Calculated properties

orthorhombic IrAlSi (space group No. 64) by r2SCAN meta-GGA -> magnetic moment per atom 0.0 μ_B/atom
La3Ni7Ge (space group Pn-3m) by r2SCAN meta-GGA (remark: the magnetic order is undecided) -> magnetic moment per atom 0.1 μ_B/atom
orthorhombic Na₂AlWO₅F (space group No. 74) by r2SCAN meta-GGA -> magnetic moment per atom 0.0 μ_B/atom
SrCoAl4 (space group Cmcm) by r2SCAN meta-GGA -> magnetic moment per atom 0.0 μ_B/atom